According to PET-OMAD-S (machine-learned potential), K3AuSeS (space group #161) has a shear modulus (Hill average) of 8.44 GPa, a Young's modulus (Hill average) of 22.09 GPa, a highest zone-centre vibration of the computed cell of 338.3 cm⁻¹, an energy of mixing from K3AuSe2 and K3AuS2 in the R-3c structure of 1.737 meV/atom, a Poisson's ratio (Hill average) of 0.308 and a longitudinal speed of sound in a polycrystal of 2.898 km/s.
At the MACE-MPA-0 (machine-learned potential) level, NaCdPO4 (space group #82) shows a shear modulus (Hill average) of 16.33 GPa, a Young's modulus (Hill average) of 43.96 GPa, an elastic constant C11 of 78.07 GPa, an elastic constant C12 of 33.98 GPa, an elastic constant C13 of 39.15 GPa and an elastic constant C33 of 53.88 GPa.
At the PET-OMAD-S (machine-learned potential) level, Rb2MgCdAs2 (space group P-4m2) shows a shear modulus (Hill average) of 15.98 GPa, a Young's modulus (Hill average) of 39.43 GPa, an elastic constant C11 of 59.40 GPa, an elastic constant C12 of 8.97 GPa, an elastic constant C13 of 14.01 GPa and an elastic constant C33 of 34.41 GPa.
According to MACE-MPA-0+D3(BJ) (machine-learned potential), LaBiO4 (space group #15) has a shear modulus (Hill average) of 49.76 GPa, a Young's modulus (Hill average) of 130.5 GPa, a Poisson's ratio (Hill average) of 0.311, a longitudinal speed of sound in a polycrystal of 4.872 km/s, a transverse speed of sound in a polycrystal of 2.552 km/s and an elastic Debye temperature of 345.2 K.
At the PET-OMAD-S (machine-learned potential) level, Zr6Ga2Al (space group P-62m) shows a shear modulus (Hill average) of 32.84 GPa, a Young's modulus (Hill average) of 88.60 GPa, an elastic constant C11 of 143.6 GPa, an elastic constant C12 of 75.76 GPa, an elastic constant C13 of 85.31 GPa and an elastic constant C33 of 107.7 GPa.
At the MACE-MPA-0 (machine-learned potential) level, Ti4MoCu3 (space group P4/mmm) shows a shear modulus (Hill average) of 44.90 GPa, a Young's modulus (Hill average) of 120.5 GPa, an elastic constant C11 of 181.4 GPa, an elastic constant C12 of 119.3 GPa, an elastic constant C13 of 103.0 GPa and an elastic constant C33 of 145.9 GPa.
At the GGA-PBEsol level, SrPb3Te4 (space group #65) shows a shear modulus (Hill average) of 23.23 GPa, a Young's modulus (Hill average) of 58.88 GPa, a Poisson's ratio (Hill average) of 0.267, a longitudinal speed of sound in a polycrystal of 3.146 km/s and a transverse speed of sound in a polycrystal of 1.773 km/s.
According to MACE-MPA-0+D3(BJ) (machine-learned potential), AgAuGa2Se4 (space group #10) has a shear modulus (Hill average) of 5.47 GPa, a Young's modulus (Hill average) of 14.63 GPa, a highest zone-centre vibration of the computed cell of 259.2 cm⁻¹, an energy of mixing from AuGaSe2 and AgGaSe2 in the P42/m structure of -0.869 meV/atom, a Poisson's ratio (Hill average) of 0.337 and a longitudinal speed of sound in a polycrystal of 2.009 km/s.
According to GGA-PBEsol, LuFCl2 (space group #15) has a shear modulus (Hill average) of 25.29 GPa, a Young's modulus (Hill average) of 67.43 GPa, a Poisson's ratio (Hill average) of 0.333, a longitudinal speed of sound in a polycrystal of 4.186 km/s and a transverse speed of sound in a polycrystal of 2.095 km/s.
According to SevenNet-0 (machine-learned potential), CaScCu2Ga2 (space group #164) has a shear modulus (Hill average) of 21.26 GPa, a Young's modulus (Hill average) of 56.78 GPa, an elastic constant C11 of 114.3 GPa, an elastic constant C12 of 64.66 GPa, an elastic constant C13 of 33.55 GPa and an elastic constant C33 of 64.02 GPa.
At the PET-OMat-S+D3(BJ) (machine-learned potential) level, AlPSiS (space group #156) shows a shear modulus (Hill average) of 28.52 GPa, a Young's modulus (Hill average) of 69.74 GPa, an elastic constant C11 of 139.8 GPa, an elastic constant C12 of 32.07 GPa, an elastic constant C13 of 12.07 GPa and an elastic constant C33 of 45.66 GPa.
According to GGA-PBEsol, CaReF6 (space group #148) has a shear modulus (Hill average) of 10.11 GPa, a Young's modulus (Hill average) of 20.47 GPa, an elastic constant C11 of 20.83 GPa, an elastic constant C12 of -9.10 GPa, an elastic constant C13 of 5.68 GPa and an elastic constant C33 of 27.00 GPa.
At the PET-OMat-S (machine-learned potential) level, Sc3NiAu2 (space group P4/mmm) shows a shear modulus (Hill average) of 36.03 GPa, a Young's modulus (Hill average) of 96.88 GPa, an elastic constant C11 of 134.7 GPa, an elastic constant C12 of 84.90 GPa, an elastic constant C13 of 88.82 GPa and an elastic constant C33 of 140.9 GPa.
At the PET-OMat-S (machine-learned potential) level, BaAgBr3 (space group #12) shows a shear modulus (Hill average) of 7.61 GPa, a Young's modulus (Hill average) of 20.25 GPa, a highest zone-centre vibration of the computed cell of 147.6 cm⁻¹, a Poisson's ratio (Hill average) of 0.330, a longitudinal speed of sound in a polycrystal of 2.571 km/s and a transverse speed of sound in a polycrystal of 1.295 km/s.
According to GGA-PBEsol, pyrite-type PdN2 has a shear modulus (Hill average) of 83.99 GPa, a Young's modulus (Hill average) of 179.7 GPa, an elastic constant C11 of 239.3 GPa, an elastic constant C12 of -15.26 GPa, an elastic constant C44 of 63.20 GPa and a Poisson's ratio (Hill average) of 0.070.
According to PET-MAD-S 1.6+D3(BJ) (machine-learned potential), Ba5Sb4O15 (space group #164) has a shear modulus (Hill average) of 62.74 GPa, a Young's modulus (Hill average) of 160.0 GPa, an elastic constant C11 of 233.4 GPa, an elastic constant C12 of 76.36 GPa, an elastic constant C13 of 65.82 GPa and an elastic constant C33 of 190.2 GPa.
According to PET-OMat-S (machine-learned potential), Pt3Ni2Cu (space group P4/mmm) has a shear modulus (Hill average) of 75.62 GPa, a Young's modulus (Hill average) of 201.7 GPa, an elastic constant C11 of 330.1 GPa, an elastic constant C12 of 132.6 GPa, an elastic constant C13 of 165.5 GPa and an elastic constant C33 of 243.3 GPa.
According to MACE-MPA-0+D3(BJ) (machine-learned potential), Hg6SeS5 (space group #1) has a shear modulus (Hill average) of 14.45 GPa, a Young's modulus (Hill average) of 36.52 GPa, a highest zone-centre vibration of the computed cell of 326.7 cm⁻¹, an energy of mixing from HgSe and HgS in the P3221 structure of 1.879 meV/atom, a Poisson's ratio (Hill average) of 0.264 and a longitudinal speed of sound in a polycrystal of 2.345 km/s.
According to GGA-PBEsol, NaPdO6Br (space group #149) has a shear modulus (Hill average) of 34.21 GPa, a Young's modulus (Hill average) of 87.15 GPa, an elastic constant C11 of 214.4 GPa, an elastic constant C12 of 93.30 GPa and an elastic constant C13 of 22.28 GPa.
At the PET-OMAD-S (machine-learned potential) level, GaY2Ag (space group Fm-3m) shows a shear modulus (Hill average) of 30.86 GPa, a Young's modulus (Hill average) of 80.29 GPa, an elastic constant C11 of 94.10 GPa, an elastic constant C12 of 53.66 GPa, an elastic constant C44 of 40.97 GPa and a Poisson's ratio (Hill average) of 0.301.
According to MACE-MPA-0 (machine-learned potential), Zn4SSeTe2 (space group #156) has a shear modulus (Hill average) of 20.88 GPa, a Young's modulus (Hill average) of 54.71 GPa, an elastic constant C11 of 75.69 GPa, an elastic constant C12 of 37.21 GPa, an elastic constant C13 of 27.68 GPa and an elastic constant C33 of 95.93 GPa.
At the rigid-ion Morse (force field) level, Sr3SiO5 (space group #215) shows a shear modulus (Hill average) of 31.51 GPa, a Young's modulus (Hill average) of 82.46 GPa, an elastic constant C11 of 97.67 GPa, an elastic constant C12 of 58.84 GPa, an elastic constant C44 of 43.59 GPa and a Poisson's ratio (Hill average) of 0.308.
At the MACE-MPA-0 (machine-learned potential) level, Ag3TiAl4 (space group P4/mmm) shows a shear modulus (Hill average) of 25.33 GPa, a Young's modulus (Hill average) of 69.60 GPa, an elastic constant C11 of 165.0 GPa, an elastic constant C12 of 53.45 GPa, an elastic constant C13 of 69.55 GPa and an elastic constant C33 of 118.5 GPa.
According to PET-OMat-S (machine-learned potential), W8AlB3 (space group #89) has a shear modulus (Hill average) of 133.8 GPa, a Young's modulus (Hill average) of 347.6 GPa, a highest zone-centre vibration of the computed cell of 567.4 cm⁻¹, a Poisson's ratio (Hill average) of 0.299, a longitudinal speed of sound in a polycrystal of 5.387 km/s and a transverse speed of sound in a polycrystal of 2.887 km/s.
According to PET-OMat-S (machine-learned potential), CGe3 (space group P-4m2) has a shear modulus (Hill average) of 50.78 GPa, a Young's modulus (Hill average) of 128.6 GPa, an elastic constant C11 of 143.9 GPa, an elastic constant C12 of 66.52 GPa, an elastic constant C13 of 66.34 GPa and an elastic constant C33 of 139.2 GPa.
According to GFN1-xTB (tight binding), InAl2P2As (space group #119) has a shear modulus (Hill average) of 27.59 GPa, a Young's modulus (Hill average) of 73.01 GPa, an elastic constant C11 of 111.9 GPa, an elastic constant C12 of 42.00 GPa, an elastic constant C13 of 57.87 GPa and an elastic constant C33 of 82.19 GPa.
At the GGA-PBEsol level, GaSc3InN5 (space group #44) shows a shear modulus (Hill average) of 116.9 GPa, a Young's modulus (Hill average) of 294.7 GPa, a Poisson's ratio (Hill average) of 0.261, a longitudinal speed of sound in a polycrystal of 7.878 km/s and a transverse speed of sound in a polycrystal of 4.483 km/s.
According to GGA-PBEsol, GaAl4N2As3 (space group #119) has a shear modulus (Hill average) of 46.33 GPa, a Young's modulus (Hill average) of 120.5 GPa, an elastic constant C11 of 165.2 GPa, an elastic constant C12 of 78.20 GPa, an elastic constant C13 of 81.24 GPa and an elastic constant C33 of 113.3 GPa.
At the PET-OMat-S (machine-learned potential) level, LiMoCl6 (space group #148) shows a shear modulus (Hill average) of 7.41 GPa, a Young's modulus (Hill average) of 18.43 GPa, an elastic constant C11 of 19.82 GPa, an elastic constant C12 of 5.39 GPa, an elastic constant C13 of 7.50 GPa and an elastic constant C33 of 30.36 GPa.
At the SOGGA level, Hg2Cd4S3Se3 (space group #156) shows a shear modulus (Hill average) of 15.13 GPa, a Young's modulus (Hill average) of 41.71 GPa, an elastic constant C11 of 79.55 GPa, an elastic constant C12 of 51.05 GPa, an elastic constant C13 of 41.82 GPa and an elastic constant C33 of 88.03 GPa.
At the MACE-MPA-0 (machine-learned potential) level, Hf2CCd (space group #160) shows a shear modulus (Hill average) of 59.58 GPa, a Young's modulus (Hill average) of 151.4 GPa, an elastic constant C11 of 220.7 GPa, an elastic constant C12 of 88.16 GPa, an elastic constant C13 of 54.24 GPa and an elastic constant C33 of 171.2 GPa.
According to MACE-MPA-0 (machine-learned potential), Sc2Zr2Cu (space group #139) has a shear modulus (Hill average) of 35.26 GPa, a Young's modulus (Hill average) of 90.04 GPa, an elastic constant C11 of 125.9 GPa, an elastic constant C12 of 30.26 GPa, an elastic constant C13 of 50.53 GPa and an elastic constant C33 of 91.98 GPa.